Tc<sub>5</sub>Si<sub>3</sub> (No. 193), (10-11) surface plane
functional: DFT-r2SCAN
work function: 4.63 eV

ordered TiSe<sub>0.5</sub>S<sub>0.5</sub> (No. 187)
functional: DFT-r2SCAN
density: 5.39 g/cm³
energy relative to competing phases: 11 meV per atom
energy of cohesion: 5.17 eV atom⁻¹
electronic density of states at the Fermi level N(E<sub>F</sub>): 0.17 per eV per atom

hexagonal SnPt
functional: DFT-r2SCAN
E<sub>f</sub>: -0.61 eV atom⁻¹
measured: formation enthalpy -117 kJ/mol, or -0.607 eV/atom (NiAs type, 298 K)

Al<sub>4</sub>GaZn<sub>3</sub> (No. 156)
functional: r2SCAN, from the Fermi surface
mean plasma frequency: 8.59 eV

Rb<sub>3</sub>Ge<sub>2</sub>Br<sub>7</sub> (No. 14), (110) surface plane
functional: r2SCAN+rVV10
surface energy: 0.19 J m-2

Y<sub>4</sub>Te<sub>2</sub>Se<sub>3</sub> (No. 164)
functional: vdW-DF3-opt2
net spin moment: 0.00 μ_B/atom

tantalum dioxybromide (TaO<sub>2</sub>Br) (No. 63)
functional: DFT-r2SCAN
net spin moment: 0.00 μ_B/atom

In2Te3S2 (C2/m), temperature: 300, bands: hse06, carriers: electrons, doping: 19
functional: strained cells' levels (r2SCAN, without spin-orbit coupling)
electron deformation potential: 2.1 eV

In<sub>6</sub>Se<sub>2</sub>S<sub>5</sub> (No. 2)
functional: DFT-r2SCAN
net spin moment: 0.00 μ_B/atom

tetragonal LaPdO₂ (I4/mcm, No. 140), spin-unpolarized
functional: DFT-r2SCAN
E<sub>f</sub>: -2.19 eV atom⁻¹

Ac<sub>2</sub>Si<sub>2</sub>O<sub>7</sub> (No. 62)
functional: DFT-r2SCAN
net spin moment: 0.00 μ_B/atom

cubic Laves phase Co<sub>2</sub>Gd, (111) surface plane
functional: DFT-r2SCAN
surface energy: 1.32 J m-2